First-principles data

formula & symmetry & system & functional & distance between the Ga-N neighbours that the load stretches most (at 10% biaxial strain) [Å] & distance between the Ga-N neighbours that the load stretches most (at 12% biaxial strain) [Å] \\
\hline
hexagonal GaN & P63mc & wurtzite structure, in biaxial tension in (10-10), equal strains in the plane, free along its normal & DFT-r2SCAN & 2.138 & 2.193 \\